DFT results

formula, space group, case, functional, remark, density of states within about 0.4 eV of the Fermi level [states/eV per atom], spin polarisation near the Fermi level [%], net spin moment of the cell [μB], largest spin moment on one atom [μB]
Ta3CrC4, P4/mmm, "Mo substituting for Cr, 1 in 4", r²SCAN, doubtful, 0.330, 12.44, 6.702, 2.566